Calculated properties

BaCuSn3 intermetallic (I4mm), biaxial ε∥ = +0.5%, (100) plane by LDA → mean density of states in a window of roughly ±0.2 eV centred on EF 0.289 states/eV per atom
TiMo2Ru intermetallic (I4/mmm) by GAM → mean density of states in a window of roughly ±0.2 eV centred on EF 0.538 states/eV per atom
Mo2PtRh (Pmm2) by HSE06 → mean density of states in a window of roughly ±0.2 eV centred on EF 0.458 states/eV per atom, average Fermi velocity 6.451 10⁵ m/s
AuMg5 intermetallic (P-62m) by HISS+SOC → mean density of states in a window of roughly ±0.2 eV centred on EF 0.209 states/eV per atom
Sc2Ni2Ge (Immm), +1% biaxial strain in the (010) plane by MS1 → mean density of states in a window of roughly ±0.2 eV centred on EF 0.673 states/eV per atom
CuCo2Al3 (P4/mmm), on the lattice of AgCo2Al3 by MS-B86bl → mean density of states in a window of roughly ±0.2 eV centred on EF 0.411 states/eV per atom
Sc2AlTl intermetallic (Fm-3m) by HSE06 → mean density of states in a window of roughly ±0.2 eV centred on EF 0.449 states/eV per atom, average Fermi velocity 3.995 10⁵ m/s
Nb2ZrSi2C5 (P3m1) by LDA → mean density of states in a window of roughly ±0.2 eV centred on EF 0.344 states/eV per atom
In2B2N3As (Pmm2) by LDA → mean density of states in a window of roughly ±0.2 eV centred on EF 0.264 states/eV per atom
Ag2Zn3 intermetallic (R-3m) by LDA → mean density of states in a window of roughly ±0.2 eV centred on EF 0.225 states/eV per atom
Fe5Ni intermetallic (P4/mmm) by PBEsol (remark: not the ground state) → mean density of states in a window of roughly ±0.2 eV centred on EF 0.938 states/eV per atom, near-EF spin polarization 13.90 %, single-crystal elastic constant C11 426.3 GPa, single-crystal elastic constant C12 44.58 GPa, single-crystal elastic constant C13 133.9 GPa, single-crystal elastic constant C33 333.5 GPa
ε-SnAg3 (Pmmn) by r²SCAN → mean density of states in a window of roughly ±0.2 eV centred on EF 0.250 states/eV per atom
V2W2Si3Ge (Pm), lattice fixed to that of W2Ti2Si3Ge by mBEEF → mean density of states in a window of roughly ±0.2 eV centred on EF 0.691 states/eV per atom
Sc4Au3In (R-3m), at 3 GPa by PBEsol → mean density of states in a window of roughly ±0.2 eV centred on EF 0.802 states/eV per atom
ScIr2Ga4 intermetallic (R-3m) by r²SCAN+SOC → mean density of states in a window of roughly ±0.2 eV centred on EF 0.422 states/eV per atom
TaCu3 intermetallic (Pm-3m) by HSE06 → mean density of states in a window of roughly ±0.2 eV centred on EF 0.916 states/eV per atom, average Fermi velocity 2.971 10⁵ m/s, single-crystal elastic constant C11 121.1 GPa, single-crystal elastic constant C12 172.3 GPa, single-crystal elastic constant C44 58.70 GPa
BaAu2AgZn2 intermetallic (P-3m1) by PBEsol → mean density of states in a window of roughly ±0.2 eV centred on EF 0.289 states/eV per atom, G_VRH 27.06 GPa, aggregate Young's modulus Y (VRH) 71.88 GPa, single-crystal elastic constant C11 125.4 GPa, single-crystal elastic constant C12 71.29 GPa, single-crystal elastic constant C13 42.04 GPa
Nb2Sn intermetallic (Cmmm) by r²SCAN → mean density of states in a window of roughly ±0.2 eV centred on EF 0.535 states/eV per atom
WPd3 intermetallic (I4/mmm), at p = 10 GPa by r²SCAN → mean density of states in a window of roughly ±0.2 eV centred on EF 0.591 states/eV per atom, average Fermi velocity 4.324 10⁵ m/s
LaTiNiAs2 (I-4m2), on the lattice of SrTiNiAs2 by r²SCAN-L → mean density of states in a window of roughly ±0.2 eV centred on EF 1.013 states/eV per atom
YSc3In4 intermetallic (I4/mmm) by optB88-vdW → mean density of states in a window of roughly ±0.2 eV centred on EF 0.921 states/eV per atom
IrPt (Pmma) by PBEsol+SOC → mean density of states in a window of roughly ±0.2 eV centred on EF 1.507 states/eV per atom
calcium hafnium tantalum nitride (Ca2HfTaN4) (P2/m) by LDA → mean density of states in a window of roughly ±0.2 eV centred on EF 0.191 states/eV per atom
La3FeBi intermetallic (R3m), biaxial ε∥ = +2%, (0001) plane by AM05 → mean density of states in a window of roughly ±0.2 eV centred on EF 0.868 states/eV per atom, E_strained − E_unstrained 8.287 meV atom⁻¹, average in-plane stress (tensile positive) 2.151 GPa
half-Heusler NiVSb, at p = 2.5 GPa by HSE06 → mean density of states in a window of roughly ±0.2 eV centred on EF 0.318 states/eV per atom, near-EF spin polarization 76.26 %, maximum local spin moment 2.283 Bohr magnetons
Cu5Sn (C2/m), on the lattice of Pt5Sn by HSE06 → mean density of states in a window of roughly ±0.2 eV centred on EF 0.232 states/eV per atom
potassium barium ruthenium oxide (KBaRu2O6) (Pmmm) by PBEsol → mean density of states in a window of roughly ±0.2 eV centred on EF 0.728 states/eV per atom, near-EF spin polarization 25.38 %, G_VRH 81.38 GPa, aggregate Young's modulus Y (VRH) 212.1 GPa, maximum local spin moment 0.613 Bohr magnetons, νH 0.303
RhNiCu6 (P4/mmm) by GAM → mean density of states in a window of roughly ±0.2 eV centred on EF 0.739 states/eV per atom
anti-ThCr2Si2-type BiGd2O2, biaxial ε∥ = +2%, (001) plane by LDA (VWN) → mean density of states in a window of roughly ±0.2 eV centred on EF 0.152 states/eV per atom, near-EF spin polarization -11.97 %, maximum local spin moment 6.865 Bohr magnetons
SrNiCuSi (P-6m2) by r²SCAN → mean density of states in a window of roughly ±0.2 eV centred on EF 0.445 states/eV per atom
AlMoPt6 intermetallic (P4/mmm) by SOGGA → mean density of states in a window of roughly ±0.2 eV centred on EF 0.780 states/eV per atom
MgSc2Hf (P4/mmm) by r²SCAN → mean density of states in a window of roughly ±0.2 eV centred on EF 0.878 states/eV per atom, average Fermi velocity 2.520 10⁵ m/s, intraband plasma frequency ωp (isotropic average) 2.986 eV, in-plane Drude plasma frequency 3.472 eV, free-carrier plasma energy in the c direction 1.625 eV, mean ρ0 × λ over crystal directions 17.89 10⁻¹⁶ Ω m²